With HISS, we obtain for a V_Al⁰ center (site 3 of 3) in TiRh6Al5 in Cmmm (cell size N_atoms = 36) a DOS within ~0.4 eV of E_F of 0.189 states/eV per atom. With DFT (LDA), we obtain for CoAg3Ti4 in C222 a DOS within ~0.4 eV of E_F of 1.248 states/eV per atom. Calculations on CaMg2Rh in Cmcm with rev-vdW-DF2 yield a DOS within ~0.4 eV of E_F of 0.479 states/eV per atom. Calculations on an In_Sn center in Au5Ag5Sn2 in C2/m (site fraction 1/6) with DFT (r2SCAN) yield a lattice parameter a of 12.83 Å, a lattice constant b of 4.170 Å, a lattice parameter c of 9.262 Å, an avg. dopant–NN distance (12 neighbors) of 2.963 Å and a relative change in mean atomic volume of -0.312 %. Calculations on MoSi2-type Au2Al with SOGGA11 yield a DOS within ~0.4 eV of E_F of 0.239 states/eV per atom. With PBEsol+DMFT, we obtain for a film, in (010) orientation, of Pt5Ni (around 12 Å in thickness) a largest paramagnetic-state d-shell local moment at long times of 0.498 μB, a largest instantaneous d-shell magnetic moment of 1.059 μB and a quasiparticle mass enhancement factor m*/m_b of 1.377. With SCAN, we obtain for Sb substituting for Sn (site 2 of 3) in AuCu5Sn6 in P-3m1 (16.7% Sb) a DOS within ~0.4 eV of E_F of 0.335 states/eV per atom. With hybrid DFT (HSE06), we obtain for Ba2Mg6In in C2/m a DOS within ~0.4 eV of E_F of 0.507 states/eV per atom. With r2SCAN+D3(BJ), we obtain for a 2D slab of ordered GaSe0.5S0.5 in R3m (number of layers: 3) an effective mass of electrons of 0.42 m₀. With DFT-PBEsol, we obtain for a Ga_Si center in B2 iron monosilicide (site fraction 1/16) a DOS within ~0.4 eV of E_F of 0.275 states/eV per atom. With DFT (r2SCAN), we obtain for a neutral S vacancy (site 1 of 2) in Y8Ge3PS4 in R-3m (32-atom cell) a mean outward displacement of first-shell atoms from the defect site of 0.027 Å and a max. displacement of host atoms of 0.030 Å. With optB88-vdW, we obtain for a Bi_Te center (site 3 of 4) in Nb2MoSe2Te4 in P3m1 (site fraction 1/16) (remark: doubtful: it includes the strain energy of another functional's geometry) a substitution energy of 1.2 eV.